With r2SCAN meta-GGA, we obtain for a neutral Ag vacancy (11-fold site) in tetragonal Ag$_5$InF$_8$ (silver indium fluoride) (I$\bar{4}$) (periodic cell with 28 atoms) an avg. 1NN radial relaxation around the defect (+ outward, − inward) of -0.015 angstrom and a largest atomic shift in the host crystal of 0.829 angstrom.

With r2SCAN meta-GGA, we obtain for a neutral P vacancy in hexagonal YNiP (yttrium nickel phosphide) (P6$_3$/mmc) (periodic cell with 36 atoms) an avg. 1NN radial relaxation around the defect (+ outward, − inward) of -0.044 angstrom and a largest atomic shift in the host crystal of 0.070 angstrom.

With r2SCAN meta-GGA, we obtain for a neutral Al vacancy (site 3 of 3) in monoclinic Al$_6$P$_5$Sb (C2) (periodic cell with 36 atoms) an avg. 1NN radial relaxation around the defect (+ outward, − inward) of 0.170 angstrom and a largest atomic shift in the host crystal of 0.876 angstrom.

With r2SCAN meta-GGA, we obtain for a neutral Ge vacancy in orthorhombic HfPtGe (hafnium platinum germanide) (Pnma) (periodic cell with 24 atoms) an avg. 1NN radial relaxation around the defect (+ outward, − inward) of -0.137 angstrom and a largest atomic shift in the host crystal of 0.252 angstrom.

With r2SCAN meta-GGA, we obtain for a neutral Sn-on-Pd antisite in PdAgCu4Sn2 (Pm) (32-atom cell) an avg. 1NN radial relaxation around the defect (+ outward, − inward) of 0.076 angstrom and a largest atomic shift in the host crystal of 0.269 angstrom.

With r2SCAN meta-GGA, we obtain for a neutral Sn vacancy (5-fold site) in monoclinic Au-Cu-Sn compound Au$_2$CuSn$_4$ (C2/m) (periodic cell with 28 atoms) an avg. 1NN radial relaxation around the defect (+ outward, − inward) of 0.045 angstrom and a largest atomic shift in the host crystal of 0.093 angstrom.

With r2SCAN meta-GGA, we obtain for neutral Au on the Ag site in hexagonal Au-Ag-Al compound Au$_3$Ag$_3$Al$_2$ (P$\bar{6}$2m) (periodic cell with 24 atoms) an avg. 1NN radial relaxation around the defect (+ outward, − inward) of 0.003 angstrom and a largest atomic shift in the host crystal of 0.049 angstrom.

Calculations on a neutral S vacancy (4-fold site) in cubic Bi$_5$S$_8$ (bismuth sulfide) (F$\bar{4}$3m) (periodic cell with 26 atoms) with r2SCAN meta-GGA yield an avg. 1NN radial relaxation around the defect (+ outward, − inward) of -0.062 angstrom and a largest atomic shift in the host crystal of 0.295 angstrom.

With r2SCAN meta-GGA, we obtain for a neutral Ca vacancy in Li2BaCaP2 (P-3m1) (54-atom cell) an avg. 1NN radial relaxation around the defect (+ outward, − inward) of -0.256 angstrom and a largest atomic shift in the host crystal of 0.617 angstrom.

Calculations on a neutral Ta vacancy in ZrTaSi (P4/nmm) (24-atom cell) with r2SCAN meta-GGA yield an avg. 1NN radial relaxation around the defect (+ outward, − inward) of -0.080 angstrom and a largest atomic shift in the host crystal of 0.190 angstrom.

With r2SCAN meta-GGA, we obtain for a neutral Pt vacancy (site 1 of 2) in orthorhombic Fe-Pt compound Fe$_2$Pt$_3$ (Fdd2) (periodic cell with 30 atoms) an avg. 1NN radial relaxation around the defect (+ outward, − inward) of -0.066 angstrom and a largest atomic shift in the host crystal of 0.153 angstrom.

Calculations on a neutral O vacancy in tetragonal Ti$_3$IrO (titanium iridium oxide) (I4/mcm) (periodic cell with 30 atoms) with r2SCAN meta-GGA yield an avg. 1NN radial relaxation around the defect (+ outward, − inward) of -0.020 angstrom and a largest atomic shift in the host crystal of 0.025 angstrom.

Calculations on a neutral Pb vacancy (site 6 of 6) in monoclinic Pb$_3$SnS$_3$Se (Cm) (periodic cell with 48 atoms) with GGA-PBEsol yield an avg. 1NN radial relaxation around the defect (+ outward, − inward) of 0.111 angstrom and a largest atomic shift in the host crystal of 0.182 angstrom.

Calculations on a neutral Al vacancy (site 2 of 3) in Sr2Pt3NiAl4 (P-4m2) (30-atom cell) with r2SCAN meta-GGA yield an avg. 1NN radial relaxation around the defect (+ outward, − inward) of 0.084 angstrom and a largest atomic shift in the host crystal of 0.098 angstrom.

With r2SCAN meta-GGA, we obtain for neutral Zr on the Mg site (site 1 of 2) in rhombohedral Mg$_4$ZrNb$_3$N$_8$ (magnesium zirconium niobium nitride) (R$\bar{3}$m) (periodic cell with 32 atoms) an avg. 1NN radial relaxation around the defect (+ outward, − inward) of 0.004 angstrom and a largest atomic shift in the host crystal of 0.030 angstrom.

Calculations on neutral Zr on the W site in orthorhombic ZrTiW$_2$Si$_8$ (zirconium titanium tungsten silicide) (C222) (periodic cell with 24 atoms) with r2SCAN meta-GGA yield an avg. 1NN radial relaxation around the defect (+ outward, − inward) of 0.021 angstrom and a largest atomic shift in the host crystal of 0.064 angstrom.

Calculations on a neutral Sc vacancy in ScTiSnN (P-3m1) (32-atom cell) with r2SCAN meta-GGA yield an avg. 1NN radial relaxation around the defect (+ outward, − inward) of 0.135 angstrom and a largest atomic shift in the host crystal of 0.135 angstrom.

Calculations on a neutral Pd-on-La antisite in La2Ir3PdAl4 (P-4m2) (40-atom cell) with r2SCAN meta-GGA yield an avg. 1NN radial relaxation around the defect (+ outward, − inward) of -0.060 angstrom and a largest atomic shift in the host crystal of 0.157 angstrom.

Calculations on a neutral Ti vacancy in tetragonal Ti-Mo-Ir compound Ti$_4$MoIr$_3$ (I4/mmm) (periodic cell with 32 atoms) with r2SCAN meta-GGA yield an avg. 1NN radial relaxation around the defect (+ outward, − inward) of -0.020 angstrom and a largest atomic shift in the host crystal of 0.110 angstrom.

With GGA-PBEsol, we obtain for neutral Cu on the vanadium site in tetragonal Cu$_3$VS$_4$ (copper vanadium sulfide) (I$\bar{4}$2m) (periodic cell with 32 atoms) an avg. 1NN radial relaxation around the defect (+ outward, − inward) of 0.022 angstrom and a largest atomic shift in the host crystal of 0.095 angstrom.

With r2SCAN meta-GGA, we obtain for neutral Zn on the Sc site (next to 1 Ni, 6 Sc and 7 Zn) in orthorhombic Sc-Ni-Zn compound Sc$_6$NiZn$_5$ (Cmmm) (periodic cell with 36 atoms) an avg. 1NN radial relaxation around the defect (+ outward, − inward) of -0.056 angstrom and a largest atomic shift in the host crystal of 0.152 angstrom.

With r2SCAN meta-GGA, we obtain for a neutral Hf vacancy in Hf2GaC (R-3m) (28-atom cell) an avg. 1NN radial relaxation around the defect (+ outward, − inward) of 0.117 angstrom and a largest atomic shift in the host crystal of 0.117 angstrom.

With GGA-PBEsol, we obtain for a neutral I vacancy (2-fold site) in triclinic RbMnI$_3$ (rubidium manganese iodide) (P$\bar{1}$) (periodic cell with 30 atoms) an avg. 1NN radial relaxation around the defect (+ outward, − inward) of 0.190 angstrom and a largest atomic shift in the host crystal of 0.937 angstrom.

With r2SCAN meta-GGA, we obtain for a neutral Nb vacancy in orthorhombic Nb-W-Ru-Co compound NbWRuCo$_5$ (Pmm2) (periodic cell with 32 atoms) an avg. 1NN radial relaxation around the defect (+ outward, − inward) of -0.062 angstrom and a largest atomic shift in the host crystal of 0.106 angstrom.